PBE gives a trigonal CdZn3O4(11-20) slab (space group P3m1) (slab thickness = 8.4 Å) a surface formation energy of 0.69 J/m².

In experiments on SiO2 (amorphous), the ionisation energy is 9.4 eV. r2SCAN+D4 gives an alpha-quartz silica(0001) slab (slab thickness = 9.1 Å) an ionization potential of 8.70 eV.

As measured, CuGaSe2 (chalcopyrite, I-42d) has a band gap of 1.7 eV (298 K). r2SCAN gives tetragonal CuGaSe2 (copper gallium diselenide) (space group P4/mmm) a computed bandgap of 0.00 eV.

r2SCAN predicts that a free-standing 2D crystal of 2H-niobium disulfide (space group P63/mmc) (4-layer) has a D(E) averaged from about 0.2 eV below to about 0.2 eV above EF of 0.895 states/eV per atom.